Relaxed structures from a DFT study of BCl3 adsorbed on GaN(10-10), with one F on each top Ga and one H on each top N

They can include metastable forms and reference structures, such as a clean host or a free molecule. Learned potentials proposed many of the starting structures, and made any amorphous part.

A slab (BCl3F12Ga48H12N48), relaxed in r2SCAN+rVV10 with the first 60 atoms held:
124
Lattice="10.8451 0 0 -4.9375 9.0948 0 0 0 33" pbc="T T F"
F 1.775 0.061 5
F 4.566 1.577 5.001
F 7.358 3.093 5.001
F -0.695 4.609 5
F 2.098 6.124 5
F 4.889 7.641 5
H 8.356 1.256 5.646
H 0.303 2.772 5.646
H 3.095 4.287 5.646
H 5.887 5.803 5.646
H -2.166 7.319 5.646
H 0.626 8.835 5.646
Ga 1.409 0.735 6.594
N 8.537 0.923 6.599
Ga 4.201 2.25 6.594
N 0.484 2.439 6.599
Ga 6.993 3.766 6.594
N 3.276 3.954 6.599
Ga -1.06 5.282 6.594
N 6.068 5.47 6.599
Ga 1.732 6.798 6.594
N -1.985 6.986 6.599
Ga 4.524 8.314 6.594
N 0.807 8.502 6.599
Ga 6.811 0.772 7.478
N 3.098 0.953 7.52
Ga -1.242 2.288 7.478
N 5.89 2.469 7.52
Ga 1.55 3.803 7.478
N -2.163 3.984 7.52
Ga 4.343 5.319 7.478
N 0.629 5.5 7.52
Ga -3.711 6.835 7.478
N 3.421 7.016 7.52
Ga -0.918 8.351 7.478
N -4.632 8.532 7.52
Ga 0 0 9.345
N 7.122 0.199 9.311
Ga 2.792 1.516 9.345
N -0.931 1.714 9.311
Ga 5.585 3.031 9.345
N 1.862 3.23 9.311
Ga -2.469 4.547 9.345
N 4.654 4.746 9.312
Ga 0.324 6.063 9.345
N -3.399 6.262 9.311
Ga 3.116 7.579 9.345
N -0.607 7.777 9.311
Ga 5.423 0 10.237
Ga 8.214 1.516 10.238
Ga 0.162 3.032 10.237
Ga 2.954 4.548 10.237
Ga 5.746 6.063 10.238
Ga -2.307 7.579 10.237
N 1.7 0.198 10.264
N 4.492 1.714 10.264
N 7.284 3.23 10.265
N -0.769 4.745 10.264
N 2.023 6.261 10.264
N 4.816 7.777 10.264
Ga 1.396 0.758 12.095
N 8.518 0.955 12.069
Ga 4.188 2.275 12.095
N 0.466 2.471 12.069
Ga 6.98 3.791 12.096
N 3.258 3.987 12.069
Ga -1.073 5.305 12.096
N 6.05 5.503 12.069
Ga 1.718 6.821 12.096
N -2.003 7.018 12.069
Ga 4.51 8.337 12.095
N 0.789 8.534 12.068
Ga 6.817 0.759 12.987
N 3.097 0.957 13.017
Ga -1.234 2.274 12.987
N 5.888 2.473 13.021
Ga 1.557 3.789 12.988
N -2.165 3.987 13.021
Ga 4.349 5.307 12.987
N 0.627 5.503 13.021
Ga -3.704 6.822 12.988
N 3.418 7.019 13.021
Ga -0.911 8.338 12.987
N 6.21 8.534 13.017
Ga 10.836 0.011 14.85
N 7.122 0.196 14.812
Ga 2.787 1.528 14.849
N -0.928 1.709 14.813
N 1.864 3.224 14.813
N 4.654 4.745 14.811
N 7.446 6.257 14.812
N -0.604 7.774 14.811
Ga 5.577 3.05 14.852
Ga -2.477 4.563 14.853
Ga 0.314 6.078 14.853
Ga 3.104 7.595 14.852
N 1.721 0.159 15.709
Ga 8.225 1.495 15.735
N 4.511 1.686 15.727
Ga 0.174 3.007 15.733
N 7.301 3.199 15.731
Ga 2.965 4.527 15.735
N -0.749 4.708 15.728
Ga 5.757 6.045 15.736
N 2.039 6.23 15.731
Ga -2.293 7.553 15.741
N 4.828 7.746 15.726
Ga 0.494 9.075 15.737
H 1.552 0.47 16.67
H 4.321 2.013 16.68
H 7.122 3.53 16.685
H -0.933 5.048 16.678
H 1.86 6.561 16.685
H 4.657 8.083 16.679
F 8.583 0.841 17.338
F 0.524 2.353 17.347
F 3.318 3.868 17.337
F 6.107 5.378 17.337
F -1.901 6.831 17.309
F 0.86 8.418 17.338
Cl 3.045 0.829 18.902
Cl -4.523 8.461 18.885
B 1.387 0.707 19.452
Cl 0.764 1.814 20.62

A slab (BCl3F12Ga48H12N48), relaxed in r2SCAN+rVV10 with the first 60 atoms held:
124
Lattice="10.8451 0 0 -4.9375 9.0948 0 0 0 33" pbc="T T F"
F 1.775 0.061 5
F 4.566 1.577 5.001
F 7.358 3.093 5.001
F -0.695 4.609 5
F 2.098 6.124 5
F 4.889 7.641 5
H 8.356 1.256 5.646
H 0.303 2.772 5.646
H 3.095 4.287 5.646
H 5.887 5.803 5.646
H -2.166 7.319 5.646
H 0.626 8.835 5.646
Ga 1.409 0.735 6.594
N 8.537 0.923 6.599
Ga 4.201 2.25 6.594
N 0.484 2.439 6.599
Ga 6.993 3.766 6.594
N 3.276 3.954 6.599
Ga -1.06 5.282 6.594
N 6.068 5.47 6.599
Ga 1.732 6.798 6.594
N -1.985 6.986 6.599
Ga 4.524 8.314 6.594
N 0.807 8.502 6.599
Ga 6.811 0.772 7.478
N 3.098 0.953 7.52
Ga -1.242 2.288 7.478
N 5.89 2.469 7.52
Ga 1.55 3.803 7.478
N -2.163 3.984 7.52
Ga 4.343 5.319 7.478
N 0.629 5.5 7.52
Ga -3.711 6.835 7.478
N 3.421 7.016 7.52
Ga -0.918 8.351 7.478
N -4.632 8.532 7.52
Ga 0 0 9.345
N 7.122 0.199 9.311
Ga 2.792 1.516 9.345
N -0.931 1.714 9.311
Ga 5.585 3.031 9.345
N 1.862 3.23 9.311
Ga -2.469 4.547 9.345
N 4.654 4.746 9.312
Ga 0.324 6.063 9.345
N -3.399 6.262 9.311
Ga 3.116 7.579 9.345
N -0.607 7.777 9.311
Ga 5.423 0 10.237
Ga 8.214 1.516 10.238
Ga 0.162 3.032 10.237
Ga 2.954 4.548 10.237
Ga 5.746 6.063 10.238
Ga -2.307 7.579 10.237
N 1.7 0.198 10.264
N 4.492 1.714 10.264
N 7.284 3.23 10.265
N -0.769 4.745 10.264
N 2.023 6.261 10.264
N 4.816 7.777 10.264
Ga 1.396 0.758 12.096
N 8.518 0.954 12.067
Ga 4.19 2.275 12.094
N 0.466 2.471 12.068
Ga 6.978 3.791 12.095
N 3.259 3.988 12.067
Ga -1.073 5.306 12.095
N 6.052 5.505 12.072
Ga 1.72 6.824 12.095
N -2.003 7.019 12.072
Ga 4.511 8.336 12.095
N 0.787 8.534 12.071
Ga 6.818 0.759 12.986
N 3.099 0.956 13.015
Ga 9.608 2.273 12.982
N 5.888 2.473 13.022
Ga 1.559 3.792 12.983
N 8.678 3.988 13.018
Ga 4.349 5.307 12.987
N 0.629 5.506 13.018
Ga -3.701 6.823 12.994
N 3.419 7.02 13.023
Ga -0.913 8.336 12.994
N 6.211 8.533 13.018
Ga 10.836 0.01 14.849
N 7.124 0.196 14.809
Ga 2.791 1.532 14.844
N 9.913 1.703 14.802
N 1.869 3.225 14.806
Ga 8.367 4.563 14.848
N 4.654 4.744 14.81
Ga 0.317 6.08 14.848
N -3.393 6.265 14.827
N -0.612 7.773 14.827
Ga 5.577 3.049 14.854
Ga 3.108 7.596 14.856
N 1.718 0.177 15.707
Ga 8.227 1.494 15.736
N 4.512 1.683 15.731
Ga 0.173 3.004 15.709
N 7.304 3.199 15.729
Ga 2.965 4.525 15.737
N -0.746 4.704 15.699
Ga 5.753 6.042 15.742
N 2.04 6.229 15.732
N 4.832 7.745 15.733
Ga 0.501 9.076 15.74
Ga -2.299 7.564 15.775
H 1.54 0.498 16.664
H 4.321 2.011 16.683
H 7.122 3.53 16.683
H -0.906 4.997 16.668
H 1.861 6.562 16.685
H 4.667 8.081 16.689
F 8.585 0.837 17.337
F 3.313 3.846 17.333
F 6.065 5.335 17.334
F 0.909 8.43 17.335
F 0.455 2.423 17.351
Cl -1.937 6.878 17.803
F -4.496 8.781 18.369
Cl 2.551 1.06 19.196
B -3.748 9.09 19.416
Cl -4.165 8.437 20.964

A slab (BCl3F12Ga48H12N48), relaxed in r2SCAN+rVV10 with the first 60 atoms held:
124
Lattice="10.8451 0 0 -4.9375 9.0948 0 0 0 33" pbc="T T F"
F 1.775 0.061 5
F 4.566 1.577 5.001
F 7.358 3.093 5.001
F -0.695 4.609 5
F 2.098 6.124 5
F 4.889 7.641 5
H 8.356 1.256 5.646
H 0.303 2.772 5.646
H 3.095 4.287 5.646
H 5.887 5.803 5.646
H -2.166 7.319 5.646
H 0.626 8.835 5.646
Ga 1.409 0.735 6.594
N 8.537 0.923 6.599
Ga 4.201 2.25 6.594
N 0.484 2.439 6.599
Ga 6.993 3.766 6.594
N 3.276 3.954 6.599
Ga -1.06 5.282 6.594
N 6.068 5.47 6.599
Ga 1.732 6.798 6.594
N -1.985 6.986 6.599
Ga 4.524 8.314 6.594
N 0.807 8.502 6.599
Ga 6.811 0.772 7.478
N 3.098 0.953 7.52
Ga -1.242 2.288 7.478
N 5.89 2.469 7.52
Ga 1.55 3.803 7.478
N -2.163 3.984 7.52
Ga 4.343 5.319 7.478
N 0.629 5.5 7.52
Ga -3.711 6.835 7.478
N 3.421 7.016 7.52
Ga -0.918 8.351 7.478
N -4.632 8.532 7.52
Ga 0 0 9.345
N 7.122 0.199 9.311
Ga 2.792 1.516 9.345
N -0.931 1.714 9.311
Ga 5.585 3.031 9.345
N 1.862 3.23 9.311
Ga -2.469 4.547 9.345
N 4.654 4.746 9.312
Ga 0.324 6.063 9.345
N -3.399 6.262 9.311
Ga 3.116 7.579 9.345
N -0.607 7.777 9.311
Ga 5.423 0 10.237
Ga 8.214 1.516 10.238
Ga 0.162 3.032 10.237
Ga 2.954 4.548 10.237
Ga 5.746 6.063 10.238
Ga -2.307 7.579 10.237
N 1.7 0.198 10.264
N 4.492 1.714 10.264
N 7.284 3.23 10.265
N -0.769 4.745 10.264
N 2.023 6.261 10.264
N 4.816 7.777 10.264
Ga 1.396 0.76 12.096
N 8.519 0.956 12.072
Ga 4.186 2.272 12.095
N 0.464 2.471 12.071
Ga 6.98 3.789 12.096
N 3.258 3.986 12.067
Ga -1.071 5.306 12.094
N 6.05 5.503 12.069
Ga 1.717 6.822 12.095
N -2.001 7.019 12.066
Ga 4.511 8.338 12.096
N 0.791 8.537 12.071
Ga 6.821 0.759 12.995
N 3.095 0.956 13.023
Ga 9.61 2.272 12.995
N 5.887 2.469 13.016
Ga 1.558 3.791 12.986
N -2.162 3.986 13.015
Ga 4.346 5.307 12.981
N 0.628 5.504 13.022
Ga -3.701 6.826 12.98
N 3.417 7.02 13.019
Ga -0.911 8.338 12.987
N -4.634 8.538 13.021
N 7.131 0.2 14.827
N 9.911 1.706 14.826
Ga 5.57 3.043 14.843
N 1.866 3.227 14.808
Ga -2.472 4.567 14.842
N 4.652 4.74 14.805
N -3.392 6.263 14.802
N -0.607 7.774 14.809
Ga -0.005 0.013 14.856
Ga 2.783 1.529 14.857
Ga 0.314 6.078 14.855
Ga 3.103 7.591 14.851
N 1.72 0.163 15.735
N 4.511 1.679 15.731
Ga 0.178 3.009 15.74
N 7.293 3.214 15.699
Ga 2.964 4.525 15.738
N -0.751 4.709 15.728
Ga 5.76 6.04 15.699
N 2.04 6.227 15.733
Ga -2.294 7.557 15.742
N 4.832 7.734 15.709
Ga 0.495 9.07 15.741
Ga 8.221 1.507 15.771
H 1.534 0.488 16.691
H 4.332 2.019 16.682
H 7.125 3.528 16.66
H -0.938 5.047 16.678
H 1.864 6.563 16.686
H 4.676 8.024 16.68
F 0.616 2.369 17.329
F 3.37 3.848 17.321
F 6.161 5.376 17.313
F -1.917 6.836 17.314
F 0.812 8.357 17.328
Cl 8.526 0.979 17.834
F 6.327 7.848 18.276
Cl 4.115 6.66 19.111
B 5.856 6.893 19.074
Cl 6.91 6.134 20.218
